First-principles data

cubic ruthenium aluminide (RuAl) (space group No. 221), Y diffusion via vacancies, on Ru's site, paired with a vacancy of Ru | PBEsol on r2SCAN geometries (remark: the same calculation in r2SCAN missed its lab check; an upper bound) | activation energy of diffusion at a fixed vacancy concentration: 2.02 eV
Ti3SiC2 (space group P63/mmc), Fe migration by the vacancy mechanism, on Si's site, paired with a vacancy of Si | PBEsol on r2SCAN geometries (remark: the same calculation in r2SCAN missed its lab check; a lower path may be missing) | activation energy of diffusion at a fixed vacancy concentration: 0.91 eV
orthorhombic dinickel silicide (Ni2Si) (space group No. 62), Rh diffusion via vacancies, on Ni's site, paired with a vacancy of Ni, axes b < a < c | RPBE on r2SCAN geometries (remark: the same calculation in r2SCAN missed its lab check) | activation energy of diffusion at a fixed vacancy concentration: 1.02 eV
orthorhombic rhodium silicide (RhSi) (space group No. 62), Ni diffusion via vacancies, on Rh's site, paired with a vacancy of Rh, axes b < a < c | r2SCAN (remark: this method missed its lab check) | activation energy of diffusion at a fixed vacancy concentration: 2.64 eV
orthorhombic dimolybdenum carbide (Mo2C) (space group No. 60), Mn diffusion via vacancies, on Mo's site, paired with a vacancy of Mo, axes a < c < b | r2SCAN (remark: this method missed its lab check; a lower path may be missing) | activation energy of diffusion at a fixed vacancy concentration: 2.42 eV
hexagonal niobium diboride (NbB2) (space group No. 191), Zn diffusion via vacancies, on Nb's site, paired with a vacancy of Nb | optB86b-vdW on r2SCAN geometries (remark: the same calculation in r2SCAN missed its lab check; an upper bound) | activation energy of diffusion at a fixed vacancy concentration: 5.16 eV
cubic zirconium carbide (ZrC) (space group No. 225), Sb diffusion via vacancies, on Zr's site, paired with a vacancy of Zr | RPBE on r2SCAN geometries (remark: the same calculation in r2SCAN missed its lab check; a lower path may be missing) | activation energy of diffusion at a fixed vacancy concentration: 2.37 eV
ZrSi2 (space group Cmcm), Os migration by the vacancy mechanism, on Zr's site, paired with a vacancy of Zr, axes c < a < b | r2SCAN (remark: this method missed its lab check; an upper bound) | activation energy of diffusion at a fixed vacancy concentration: 3.45 eV
IrAl (space group Pm-3m), Pd migration by the vacancy mechanism, on Al's site, paired with a vacancy of Al | optB86b-vdW on r2SCAN geometries (remark: the same calculation in r2SCAN missed its lab check; may not be converged with the cell's size) | activation energy of diffusion at a fixed vacancy concentration: 3.38 eV
IrSi (space group Pnma), Os migration by the vacancy mechanism, on Ir's site, paired with a vacancy of Ir, axes b < a < c | optB86b-vdW on r2SCAN geometries (remark: the same calculation in r2SCAN missed its lab check; an upper bound) | activation energy of diffusion at a fixed vacancy concentration: 2.75 eV
cubic trimolybdenum silicide (Mo3Si) (space group No. 223), Pt diffusion via vacancies, on Mo's site, paired with a vacancy of Mo | PBEsol on r2SCAN geometries (remark: the same calculation in r2SCAN missed its lab check; an upper bound) | activation energy of diffusion at a fixed vacancy concentration: 1.78 eV
TaN (space group P-62m), Zn migration by the vacancy mechanism, on Ta's site, paired with a vacancy of Ta | PBEsol on r2SCAN geometries (remark: the same calculation in r2SCAN missed its lab check; may not be converged with the cell's size) | activation energy of diffusion at a fixed vacancy concentration: 4.33 eV
OsAl (space group Pm-3m), Ca migration by the vacancy mechanism, on Os's site, paired with a vacancy of Os | r2SCAN (remark: this method missed its lab check; an upper bound) | activation energy of diffusion at a fixed vacancy concentration: 2.46 eV
hexagonal molybdenum monocarbide (MoC) (space group No. 187), Hf diffusion via vacancies, on Mo's site, paired with a vacancy of Mo | optB86b-vdW on r2SCAN geometries (remark: the same calculation in r2SCAN missed its lab check) | activation energy of diffusion at a fixed vacancy concentration: 2.66 eV
hexagonal niobium disilicide (NbSi2) (space group No. 180), Re diffusion via vacancies, on Nb's site, paired with a vacancy of Nb | PBEsol on r2SCAN geometries (remark: the same calculation in r2SCAN missed its lab check) | activation energy of diffusion at a fixed vacancy concentration: 4.96 eV
Ta2N (space group P-31m), Y migration by the vacancy mechanism, on Ta's site, paired with a vacancy of Ta | PBEsol on r2SCAN geometries (remark: the same calculation in r2SCAN missed its lab check) | activation energy of diffusion at a fixed vacancy concentration: 3.60 eV
TiC (space group Fm-3m), Bi migration by the vacancy mechanism, on C's site, paired with a vacancy of C | RPBE on r2SCAN geometries (remark: the same calculation in r2SCAN missed its lab check) | activation energy of diffusion at a fixed vacancy concentration: 2.72 eV
cubic titanium nitride (TiN) (space group No. 225), Y diffusion via vacancies, on Ti's site, paired with a vacancy of Ti | r2SCAN (remark: this method missed its lab check) | activation energy of diffusion at a fixed vacancy concentration: 3.55 eV
RhAl (space group Pm-3m), Ca migration by the vacancy mechanism, on Rh's site, paired with a vacancy of Rh | PBEsol on r2SCAN geometries (remark: the same calculation in r2SCAN missed its lab check; may not be converged with the cell's size; an upper bound) | activation energy of diffusion at a fixed vacancy concentration: 3.34 eV
orthorhombic nickel monosilicide (NiSi) (space group No. 62), Rh diffusion via vacancies, starting from Rh on Si's site and a vacancy of Si, whose lowest pair has Rh moved to Ni's site, axes b < a < c | r2SCAN (remark: this method missed its lab check; may not be converged with the cell's size; an upper bound) | activation energy of diffusion at a fixed vacancy concentration: 0.76 eV
trigonal diniobium nitride (Nb2N) (space group No. 162), Pd diffusion via vacancies, on Nb's site, paired with a vacancy of Nb | r2SCAN (remark: this method missed its lab check) | activation energy of diffusion at a fixed vacancy concentration: 2.88 eV
Ti2AlC (space group P63/mmc), Zn migration by the vacancy mechanism, on Al's site, paired with a vacancy of Al | RPBE on r2SCAN geometries (remark: the same calculation in r2SCAN missed its lab check) | activation energy of diffusion at a fixed vacancy concentration: 0.75 eV
cubic nickel disilicide (NiSi2) (space group No. 225), Ag diffusion via vacancies, on Si's site, paired with a vacancy of Si | r2SCAN (remark: this method missed its lab check; an upper bound) | activation energy of diffusion at a fixed vacancy concentration: 1.52 eV
hexagonal Ta2AlC (space group No. 194), Nb diffusion via vacancies, on Al's site, paired with a vacancy of Al | PBEsol on r2SCAN geometries (remark: the same calculation in r2SCAN missed its lab check) | activation energy of diffusion at a fixed vacancy concentration: 1.28 eV
cubic ScAl (space group No. 221), Pt diffusion via vacancies, on Sc's site, paired with a vacancy of Sc | r2SCAN (remark: this method missed its lab check; the whole cell distorts, so it may depend on the cell's size; may not be converged with the cell's size; an upper bound) | activation energy of diffusion at a fixed vacancy concentration: 0.96 eV
tetragonal iridium oxide (IrO2) (space group No. 136), Sb diffusion via vacancies, on Ir's site, paired with a vacancy of Ir | PBEsol on r2SCAN geometries (remark: the same calculation in r2SCAN missed its lab check; a structure wasn't relaxed in its final electronic state) | activation energy of diffusion at a fixed vacancy concentration: 4.53 eV
Ti5Si3 (space group P63/mcm), Sb migration by the vacancy mechanism, starting from Sb on Ti's site and a vacancy of Ti, whose lowest pair has Sb moved to Si's site | r2SCAN (remark: this method missed its lab check; an upper bound) | activation energy of diffusion at a fixed vacancy concentration: 1.95 eV
hexagonal tantalum diboride (TaB2) (space group No. 191), Mn diffusion via vacancies, on Ta's site, paired with a vacancy of Ta | PBEsol on r2SCAN geometries (remark: the same calculation in r2SCAN missed its lab check; an upper bound) | activation energy of diffusion at a fixed vacancy concentration: 5.24 eV
VN (space group P-6m2), Pt migration by the vacancy mechanism, on N's site, paired with a vacancy of N | r2SCAN (remark: this method missed its lab check; may not be converged with the cell's size; an upper bound) | activation energy of diffusion at a fixed vacancy concentration: 2.56 eV
Ti2CN (space group I41/amd), Zn migration by the vacancy mechanism, an ordered alloy, on Ti's site, paired with a vacancy of Ti | PBEsol on r2SCAN geometries (remark: the same calculation in r2SCAN missed its lab check) | activation energy of diffusion at a fixed vacancy concentration: 4.03 eV
cubic niobium carbide (NbC) (space group No. 225), Si diffusion via vacancies, on Nb's site, paired with a vacancy of Nb | r2SCAN (remark: this method missed its lab check) | activation energy of diffusion at a fixed vacancy concentration: 3.78 eV
tetragonal TiTaN2 (space group No. 141), vacancy-mediated Ag diffusion on the N sublattice, an ordered alloy | RPBE on r2SCAN geometries (remark: the same calculation in r2SCAN missed its lab check) | activation energy of diffusion at a fixed vacancy concentration: 2.06 eV